Computed values

AlGa2AgY (space group I-4m2) by GGA-PBEsol → average volume per atom 18.5 A^3/atom
ordered In0.2Ga0.8Sb (space group I-4m2) by r²SCAN (remark: doubtful: the gap is so narrow that the bands may be inverted) → harmonic mean of the directional hole effective masses 0.042 m₀
CaNaSeCl (space group R3m) by r²SCAN → average volume per atom 25.3 A^3/atom
TiMnF6 (space group Fm-3m), +2% strain applied along the [111] axis by PBEsol+U → magnetization M 0.62 Bohr magnetons per atom
AgPdHf4 (space group Cmmm) by r2SCAN+SOC → E_f -0.30 eV per atom
ordered Al2Se0.5S2.5 (space group P1) by r2SCAN+rVV10 (remark: doubtful) → average electron effective mass 0.51 m₀
ε-InSe (space group P-6m2), +1.6% strain applied along the [0001] axis by r2SCAN+D3(BJ) → average volume per atom 29.9 A^3/atom
W3Te5S (space group Cm) by r2SCAN+rVV10 → calculated density 9.081 g/cm³, mean distance to the closest neighbouring atom 2.582 Å, length of lattice vector a 6.024 Å, lattice parameter b 10.43 Å, unit-cell parameter c 7.368 Å, interaxial angle β in the conventional cell 105.2 degrees
BaMgPd2 (space group R-3m) by MACE-MPA-0 (machine-learned potential) → bulk modulus B0 41 GPa
Y3Zn2In (space group P4/mmm) by r²SCAN → computed bandgap energy 0.00 eV
La2FeCoO6 (space group R-3) by optB86b-vdW (remark: doubtful: it includes the strain energy of another functional's geometry) → E_f -2.61 eV per atom
ordered Ir2Ge0.5Si0.5 (space group P4/mmm) by r2SCAN+rVV10 → N(E) within ~0.2 eV of EF 0.808 states/eV per atom
SnPb3MgS5 (space group R3m) by GGA-PBEsol → softest optical mode frequency at q = 0 (negative if unstable) 35.68 cm^-1
LaCoSb2 (space group P4/nmm) by PET-OMat-S (machine-learned potential) → softest optical mode frequency at q = 0 (negative if unstable) 56.82 cm^-1
Y2AgPt5P2 (space group I4mm) by PET-MAD-S 1.6 (machine-learned potential) → average volume per atom 17.7 A^3/atom
RhMnHf2 (space group P4/mmm), +1.6% strain applied along the [110] axis by HSE06 → N(E) within ~0.2 eV of EF 0.226 states/eV per atom, ΔE vs. the undeformed cell 3.139 meV atom⁻¹, uniaxial normal stress (compression negative) 3.826 GPa